Calculations on AuCsGe₂Cl₆ (Pa3̄) (window: 120 400) with r2SCAN yield a scattering efficiency of the strongest Raman line between 120 and 400 cm⁻¹ of 393.1 10⁻⁹ per cm and steradian, a scattering efficiency of all the Raman lines between 120 and 400 cm⁻¹, longitudinal ones aside of 1072.2 10⁻⁹ per cm and steradian, a share of the strongest Raman line between 120 and 400 cm⁻¹ in the spectrum's area of 21 % and a highest vibration at Γ, without the longitudinal shift of 387 cm⁻¹.
Calculations on AgLiGe₂Cl₆ (Pa3̄) (window: 120 400) with r2SCAN yield a scattering efficiency of the strongest Raman line between 120 and 400 cm⁻¹ of 311.0 10⁻⁹ per cm and steradian, a scattering efficiency of all the Raman lines between 120 and 400 cm⁻¹, longitudinal ones aside of 766.2 10⁻⁹ per cm and steradian, a share of the strongest Raman line between 120 and 400 cm⁻¹ in the spectrum's area of 24 % and a highest vibration at Γ, without the longitudinal shift of 369 cm⁻¹.